When C26H18Se2 (P-1) is calculated with r2SCAN (remark: doubtful), the hole effective mass (harmonic mean over directions) is 3.898 m₀.
We ran mBJ on InAlO3 (R3c) and found that its hole effective mass (harmonic mean over directions) is 2.992 m₀.
We ran GLLB-SC on AsCuLiRb (#11) (biaxially strained by +2% in the (001) plane) and found that its hole effective mass (harmonic mean over directions) is 1.269 m₀.
When La$_2$NaSe$_4$Tl (#10) is calculated with PBEsol, the hole effective mass (harmonic mean over directions) is 0.333 m₀.
We ran BEEF-vdW on Hf$_3$O$_{18}$Y$_4$Zr$_3$ (#8) (P = 7.5 GPa) and found that its hole effective mass (harmonic mean over directions) is 1.358 m₀.
We ran vdW-DF3-opt2 on Cs$_2$O$_4$ScY (#164) and found that its hole effective mass (harmonic mean over directions) is 1.198 m₀.
We ran GLLB-SC on Ag$_3$HfNaTe$_4$ (#215) and found that its hole effective mass (harmonic mean over directions) is 0.532 m₀.
When Br$_2$GeLa$_2$ (#164) is calculated with r2SCAN+D3(BJ) (remark: doubtful), the hole effective mass (harmonic mean over directions) is 0.966 m₀.
Experiment gives unstrained SiC (6H, P63mc) a hole mass of 1 m_e. When 6H-SiC (P63mc) (+1.8% shear strain between [11-20] and [1-100]) is calculated with TM, the hole effective mass (harmonic mean over directions) is 0.705 m₀, the energy difference ΔE with respect to the unstrained lattice is 1.980 meV per atom and the shear component of the stress tensor is 3.440 GPa.
When CaF$_6$LuRb (#174) is calculated with WC, the hole effective mass (harmonic mean over directions) is 7.620 m₀.
When SrTaNO2 (Pmc21) (-2% uniaxial strain along [010]) is calculated with PBEsol (remark: doubtful), the hole effective mass (harmonic mean over directions) is 0.759 m₀.
When K$_2$PdSe$_2$ (#36) is calculated with rev-vdW-DF2 (remark: doubtful), the hole effective mass (harmonic mean over directions) is 1.524 m₀.